Task: estimate the DFT (r2SCAN) result for As2HfS2Zr (space group Imm2).
Answer: elastic stiffness C11 183 GPa, elastic stiffness C12 38.7 GPa, elastic stiffness C13 70.1 GPa, elastic stiffness C22 305 GPa, elastic stiffness C23 51.3 GPa and elastic stiffness C33 196 GPa

Task: estimate the DFT (r2SCAN) result for Hf4AlC2Te (space group P-6m2) (remark: metallic, and in good metals electrons carry most of the heat).
Answer: electronic thermal conductivity from the Wiedemann–Franz law at 300 K 34 W/m-K, B/G 1.34, longitudinal acoustic velocity 5.15 km/s, transverse sound velocity 3.15 km/s, average sound velocity 3.48 km/s, Debye temp. 402 K and κph,min 0.96 W/m-K

Q: What does DFT (r2SCAN) give for Ag3MgZn (space group C2/c)?
A: The width of the hyperbolic frequency range is 0.00 eV and the mean interband ε″ (800–2500 nm) is 26.

Q: What does DFT (r2SCAN) give for IrNi2Sc5 (space group I4/mcm)?
A: The resistivity × MFP, worst axis is 26.8 ×10⁻¹⁶ Ω m².